crystal & space group & system & theory & surface energy [J/m2] \\
\hline
YCo$_{4}$B & P6/mmm & (11-21) surface & r²SCAN & 2.2 \\
HfMnGe & P-62m & (0001) surface & r²SCAN & 2.1 \\
Lu2MgS4 & Pnma & (011) surface & r²SCAN & 0.8 \\
RhSnS & P2$_{1}$/c & (010) surface & r²SCAN & 1.1 \\
AcHf$_{2}$N$_{3}$ & P-3m1 & (01-13) surface & r²SCAN & 1.2 \\
Be$_{2}$GeSiAs$_{4}$ & I-4 & (116) surface & r²SCAN & 1.1 \\
A15 V3Si & Pm-3n & (100) surface & GGA-PBEsol & 2.8 \\
Pb2CdTeO6 & C2/c & (001) surface & r²SCAN & 0.8 \\
CuAu-ordered GaAlAs2 & P-4m2 & (210) surface & r²SCAN & 1.0 \\
wurtz-stannite Cu$_{2}$ZnGeTe$_{4}$ & - & (120) surface & r²SCAN & 0.3 \\
Ca$_{9}$Ge$_{3}$O$_{2}$ & P-3m1 & (10-10) surface & r²SCAN & 0.8 \\
Sr2NbO4 & I4/mmm & (001) surface & r²SCAN & 0.9 \\
β-diplatinum silicide & - & (21-31) surface & r²SCAN & 1.5 \\
BiMnGaO$_{5}$ & Pbam & (100) surface & r2SCAN+U & 0.9 \\
calcium magnesium oxide & Pmmn & (102) surface & r²SCAN & 0.8 \\
lutetium metaphosphate & Cc & (110) surface & r²SCAN & 1.0 \\